Computed values

r2SCAN molecular dynamics predicts that one impact of a neutral 50 eV Ar atom on Br-terminated Si(100)-(2×1) (one Br per dimer atom) (incident at 75° from the normal, on a line that passes 1.68 Å from Br 2.1 Å above the top and 0.29 Å from Br 2.1 Å above the top, slab at 0 K, depths below the host's highest atom, negative above it) (remark: one trajectory, not a mean) has a depth of the projectile (at 124.9 fs) of -5.87 Å.
r2SCAN + dilute-defect thermodynamics gives orthorhombic PdSi in Pnma (Pd-rich by 0.2 at.%) (remark: this method missed its lab check on diffusion in compounds) an effective activation energy at 300 °C of diffusion by the Si vacancy, formation plus migration (along a) of 1.11 eV and an effective activation energy at 300 °C of diffusion by the Pd interstitial, formation plus migration (along a) of 2.82 eV.
HSE06 on r2SCAN+rVV10 geometries gives non-polar orthorhombic (Pbcn) HfO2 with Si on 12.5% of the cation sites, with the dopants filling adjacent cation planes in turn, normal to the polar phase's a axis (unstrained Hf28Si4O64 supercell) (remark: not checked against measurements) an energy relative to the polar Pca21 phase of -24.9 meV per formula unit.
rev-vdW-DF2 predicts that substitutional defect Zr_Se in an unsupported 1T-ZrSe2 sheet one monolayer thick (remark: a further charge may be stable) has a most stable charge with Fermi level in mid gap of 1 e.
transition-state theory on r2SCAN+rVV10 predicts that the reaction O-H* + Hf(NMe2)4 → O-Hf(NMe2)3* + HNMe2 (Hf(NMe2)4 = tetrakis(dimethylamido)hafnium) at a full inhibitor layer of butylphosphonic acid (bound by BuPO3H2 + OH* → PC4H10O3* + H2O; 5.4 per nm²), less one molecule per cell, on amorphous Al2O3 with 7.2 OH/nm² (supercell area 1.11 nm², p_gas = 10 Pa) (remark: not checked against measurements; from a constrained structure, not a true saddle; one patch of a glass that a learned potential made; the final products' energy is unknown; the reference layer relaxed to a lower form; the slab has a lower form; with estimated vibrations) has a log10 of the net rate per site in s⁻¹, ignoring competing reactions (150 °C) of -62.3, a log10 of the net rate per site in s⁻¹, ignoring competing reactions (250 °C) of -51.5 and a log10 of the net rate per site in s⁻¹, ignoring competing reactions (350 °C) of -44.0.
r2SCAN-D4//ωB97X-D3(BJ) gives the vapor-phase elimination of atomic F from GeOF2 to give GeOF (remark: not checked against measurements) a bond dissociation energy at 0 K of 4.43 eV.
r2SCAN+rVV10 predicts that a free-standing rutile (P42/mnm) GeO2(101) slab with 3 cation layers (bare surfaces) (remark: not checked against measurements; it may have no barrier to the lower form; only metastable) has a mean bond length of O bound to 2 cations (at the surface) of 1.82 Å and a mean Bader charge of O bound to 2 cations (at the surface) of -1.22 e.
ωB97M-V//ωB97X-D3(BJ) gives the gas-phase dissociative electron attachment e⁻ + GaH3(NCMe) → GaH2(NCMe) + H⁻ (NCMe: acetonitrile) (remark: not checked against measurements) a thermochemical threshold energy at 0 K of 2.74 eV.